Calculated properties

gaseous Si(NH2)(OMe), name: amido(methoxo)silicon by binary-encounter-Bethe (BEB) theory on G0W0 levels//ωB97X-D3(BJ) (remark: not checked against measurements) => electron-impact TICS at 10 eV 0.193 Å², electron-impact TICS at 12 eV 0.776 Å², electron-impact TICS at 15 eV 1.99 Å², electron-impact TICS at 20 eV 4.29 Å², electron-impact TICS at 30 eV 7.64 Å², electron-impact TICS at 50 eV 10.4 Å²
Al(C2H5)(hfac) adsorbed on Al/Cu-terminated θ-CuAl2(101), hfac: hexafluoroacetylacetonate by rev-vdW-DF2 => shortest interfacial Al–Cu bond, adsorbate Al to surface Cu 2.41 Å, nearest-neighbor distance from adsorbate Al to surface Al 2.97 Å, shortest interfacial O–Al bond, adsorbate O to surface Al 1.96 Å, shortest interfacial C–Al bond, adsorbate C to surface Al 2.15 Å, intra-adsorbate Al–C bond length 1.96 Å, longest C–C bond in the adsorbed species 1.54 Å
NiSi2 (Fm-3m), W on Si's site by optB86b-vdW on r²SCAN geometries (remark: not checked against measurements) => W impurity formation energy, referenced to bulk W and bulk Si 1.64 eV
2H-WSe2 (No. 194), V(W)-O(Se) complex, 2H polytype, at the measured lattice, charge -1, Cs symmetry, local vibrational mode: the highest of 4 by RPBE (remark: the ground state's spin is unsure) => harmonic frequency 581 cm⁻¹
monoclinic ZrO2, Ti(Zr)-N(O) complex, charge +4, at a 3-fold site of O, C1 symmetry, local vibrational mode: the highest of 2, mainly a stretch of O-N by DFT-r2SCAN (remark: its lab check passed, but had no case like this) => harmonic frequency 1146 cm⁻¹, harmonic wavenumber after ¹⁴N → ¹⁵N isotopic substitution at the defect N atom 1123 cm⁻¹, harmonic LVM frequency with one ¹⁶O located 1.34 Å from the defect N replaced by ¹⁸O 1127 cm⁻¹
alpha-Al2O3 (No. 167), La(Al)-F(O) complex, charge 0, spin 1/2, about C1 symmetry, nucleus: Al with 5 O at 1.81 to 2.03 Å, with the most spin by r²SCAN on HSE06 geometries (remark: this charge is never the stable one) => ²⁷Al CQ -11.1 MHz, local spin population from Voronoi analysis 0.327 electrons
cubic diamond (C), Be(C)-As(C) complex, charge -1, atom: C with 3 C at 1.50 to 1.52 Å and 1 Be at 1.61 Å, 1.6 Å from the defect by PBEsol ΔSCF on r²SCAN geometries (remark: such values missed their lab check; one k-point can split like atoms by about 0.3 eV) => change in carbon 1s binding energy from its perfect-crystal value -3.04 eV
(100) surface of β-ZrF4, ligand transfer F* + CH3COOH → CH3COO* + HF, which hands CH3COO to a top Zr atom (originally bonded to 6 F), periodic surface cell, 1.54 nm² in area by rev-vdW-DF2//r²SCAN+rVV10 (remark: r2SCAN+rVV10 missed its lab check on barriers; a lower path may exist; the product has a lower form) => overall activation energy with desorption included, taken as the largest climb from any state to a later one 1.86 eV
sublimation Al2(NMe2)4(Me)2(s) → Al2(NMe2)4(Me)2(g), ordered model of a disordered molecular solid, space group P21/c, 4 formula units in the primitive cell, assumed isostructural with the gallium analog by r²SCAN-D4//rev-vdW-DF2 (remark: the same calculation in rev-vdW-DF2 missed its lab check on differences between like compounds) => sublimation enthalpy ΔH_sub at 298 K 94.0 kJ/mol
fluorinated Y2O3(111) surface of the bixbyite phase at a F coverage of 3.1 nm⁻², reaction Y(HCOO)3* → Y vacancy + Y(HCOO)3(g) at a top Y atom (originally bonded to 3 O and 3 F), periodic surface cell, 1.94 nm² in area by ωB97M-V//r²SCAN+rVV10 (remark: not checked against measurements; a state may be metastable) => desorption energy (E_des) of the etch product 7.95 eV
MgO(100), starting from the clean surface, with 5.7 O per nm² each exchanged for 2 Br, reaction O(surface) + 2 HBr(g) → 2 Br(surface) + H2O(g), periodic surface cell, 1.41 nm² in area by rev-vdW-DF2//r²SCAN+rVV10 (remark: not checked against measurements; a rebuilt layer, which a real surface needn't reach) => mean ΔE_rxn from 2.8 nm⁻² up to this coverage -0.64 eV
a-InGaZnO (In:Ga:Zn = 4:1:1), In atom (bonded to 6 O at 2.05 to 2.57 Å), undefected host, quenched structure no. 5 by HSE06 on r²SCAN geometries (remark: such values missed their lab check, which had only other elements; a learned potential made the glass; the sign means little, as η is near 1) => ¹¹⁵In nuclear quadrupole coupling constant (C_Q) -232 MHz
antiparallel heterostructure with CdI2-type ZnBr2 as the upper layer and SnSe2 as the lower layer, AbC BaC stacked, stacking sequence read from the bottom up, capital letters denote anions, lattice-matched by strain by r²SCAN+rVV10 (remark: not checked against measurements; rough, as the fitted sliding curve is poor) => rigid-layer shear mode frequency 13.4 cm⁻¹
Si, Cr(i)-C(Si) complex, total magnetic moment 5 μB for q = +1 and 4 μB for q = 0, metastable configuration at q = +1 by DFT-r2SCAN (remark: the pair isn't bound at some charges; the carrier changes its orbital on the way; such barriers missed their lab check, and real ones can be far lower) => Eb,p (classical, CC diagram, q = 0 before capture) 0.07 eV
Al at the Σ5 (310)[001] symmetric tilt grain boundary in bcc W, occupying W lattice sites, 6.3 solutes per nm² by r²SCAN + Landauer transport (remark: this method missed its lab check on pure metals' clean boundaries; the solute changed the boundary's structure; may not be converged) => ΔRA relative to the clean boundary 1.2 fΩ m², areal resistance 2.33 fΩ m², mean electron reflection probability 67.0 %, specific Landauer conductance (per unit area) 0.2871 ×10¹⁵ S/m²
orthorhombic molybdenum nitride MoN (No. 62), Br at a vacancy trap on the Mo sublattice by r²SCAN+rVV10 on rescaled r²SCAN geometries (remark: not checked against measurements; the small cell strains the interstitial, raising its energy; the small cell strains the trapped impurity, raising its energy) => log₁₀ cv for 50% Br trapping at 100 °C (cv in vacancies per host atom) -34.6, log₁₀ cv for 50% Br trapping at 400 °C (cv in vacancies per host atom) -19.3, log₁₀ cv for 50% Br trapping at 800 °C (cv in vacancies per host atom) -12.2